{"formula": "Sn₂Co₃S₂", "sg": "R3̄m", "case": "119Sn nuclear gamma resonance (NGR) spectrum", "xc": "r2SCAN", "mean isomer shift δ with respect to CaSnO₃ or SnO₂ [mm/s]": 2.05}
{"formula": "Bi2Sn3Te6", "sg": "R3m", "case": "119Sn Mössbauer spectrum", "xc": "r²SCAN+rVV10", "mean isomer shift δ with respect to CaSnO₃ or SnO₂ [mm/s]": 3.14}
{"formula": "Sn₃Ti₇O₂₀", "sg": "Cmmm", "case": "119Sn nuclear gamma resonance (NGR) spectrum", "xc": "r2SCAN", "mean isomer shift δ with respect to CaSnO₃ or SnO₂ [mm/s]": 0.06}
{"formula": "Sn₃ZnIr₂Ca₂", "sg": "Cm", "case": "119Sn nuclear gamma resonance (NGR) spectrum", "xc": "r2SCAN", "mean isomer shift δ with respect to CaSnO₃ or SnO₂ [mm/s]": 1.75}
{"formula": "AgAu2Sn4", "sg": "C2/m", "case": "119Sn Mössbauer spectrum", "xc": "r2SCAN", "mean isomer shift δ with respect to CaSnO₃ or SnO₂ [mm/s]": 2.41}
{"formula": "Sn₃AgTe₄", "sg": "P2/c", "case": "119Sn nuclear gamma resonance (NGR) spectrum", "xc": "r²SCAN+rVV10", "mean isomer shift δ with respect to CaSnO₃ or SnO₂ [mm/s]": 3.20}
{"formula": "Sn₇Ag₂Ba₃", "sg": "Cmmm", "case": "119Sn nuclear gamma resonance (NGR) spectrum", "xc": "r2SCAN", "mean isomer shift δ with respect to CaSnO₃ or SnO₂ [mm/s]": 2.37}
{"formula": "Sn₃Ag₂Ba₃", "sg": "Cmcm", "case": "119Sn nuclear gamma resonance (NGR) spectrum", "xc": "r2SCAN", "mean isomer shift δ with respect to CaSnO₃ or SnO₂ [mm/s]": 2.02}
{"formula": "Sr3Ag2Sn7", "sg": "P2/m", "case": "119Sn Mössbauer spectrum", "xc": "r2SCAN", "mean isomer shift δ with respect to CaSnO₃ or SnO₂ [mm/s]": 2.34}
{"formula": "Ca2In3Sn3", "sg": "Pmmm", "case": "119Sn Mössbauer spectrum", "xc": "r2SCAN", "mean isomer shift δ with respect to CaSnO₃ or SnO₂ [mm/s]": 2.50}
{"formula": "Sn₃LaBa", "sg": "Cmcm", "case": "119Sn nuclear gamma resonance (NGR) spectrum", "xc": "r2SCAN", "mean isomer shift δ with respect to CaSnO₃ or SnO₂ [mm/s]": 2.16}
{"formula": "Sn₂Pt₂Sr", "sg": "P2₁/m", "case": "119Sn nuclear gamma resonance (NGR) spectrum", "xc": "r2SCAN", "mean isomer shift δ with respect to CaSnO₃ or SnO₂ [mm/s]": 1.72}
{"formula": "Sn₂GaInSr₃", "sg": "Imm2", "case": "119Sn nuclear gamma resonance (NGR) spectrum", "xc": "r2SCAN", "mean isomer shift δ with respect to CaSnO₃ or SnO₂ [mm/s]": 1.90}
{"formula": "Sn₂ScMnTe₅", "sg": "Cmc2₁", "case": "119Sn nuclear gamma resonance (NGR) spectrum", "xc": "r²SCAN+rVV10", "mean isomer shift δ with respect to CaSnO₃ or SnO₂ [mm/s]": 3.21}
{"formula": "Sn₂CoMg₂", "sg": "P2₁/m", "case": "119Sn nuclear gamma resonance (NGR) spectrum", "xc": "r2SCAN", "mean isomer shift δ with respect to CaSnO₃ or SnO₂ [mm/s]": 1.94}
{"formula": "Sn₄PdIr₃Mg₂", "sg": "P4̄m2", "case": "119Sn nuclear gamma resonance (NGR) spectrum", "xc": "r2SCAN", "mean isomer shift δ with respect to CaSnO₃ or SnO₂ [mm/s]": 1.54}